Q: What does DFT-LDA give for substitutional Co on the Al site of the Σ9(221)[1-10] symmetric tilt grain boundary in CsCl-type RuAl (segregant areal density 1.25 nm^-2) (remark: the functionals differ on the solute's moment)?
A: The Co impurity moment is 0.82 μ_B.

Task: estimate the GGA-PBEsol result for Co at the Σ5 (310)[001] symmetric tilt grain boundary in fcc Ir (substituting for Ir, 4.28 solute atoms per nm²) (remark: the solute's site lies off the boundary plane).
Answer: Co impurity moment 1.22 μ_B